## orthorhombic nickel silicide NiSi (Pnma), Si-rich by 0.2 at.%
RPBE + transition-state theory with r2SCAN vibrations results
remark: the same calculation in r2SCAN missed its lab check on diffusion in compounds; a lower path may exist
local Arrhenius slope at 300 °C, as an activation energy, of the net-transport (not tracer) diffusivity of Si in the b direction: 1.73 eV
log10 D_Si (cm²/s) at 100 °C, ∥ b, net transport, not tracer: -29.0
log10 D_Si (cm²/s) at 300 °C, ∥ b, net transport, not tracer: -20.7
log10 D_Si (cm²/s) at 400 °C, ∥ b, net transport, not tracer: -18.5

## orthorhombic titanium silicide TiSi2 (Cmcm), stoichiometric composition
PBEsol + transition-state theory with r2SCAN vibrations results
remark: the same calculation in r2SCAN missed its lab check on diffusion in compounds; leaves out a mechanism that could be faster; a lower path may exist
local Arrhenius slope at 300 °C, as an activation energy, of the net-transport (not tracer) diffusivity of Si in the b direction: 2.75 eV
log10 D_Si (cm²/s) at 100 °C, ∥ b, net transport, not tracer: -37.6
log10 D_Si (cm²/s) at 300 °C, ∥ b, net transport, not tracer: -24.7
log10 D_Si (cm²/s) at 400 °C, ∥ b, net transport, not tracer: -21.1